DFT-r2SCAN predicts that PdPt5Sn8 (space group P2/m) (remark: doubtful: it includes the strain energy of another functional's geometry) has an energy of mixing ΔE_mix (reference states: Pt3Sn4 and Pd3Sn4, both in space group R-3m) of -6.193 meV atom⁻¹.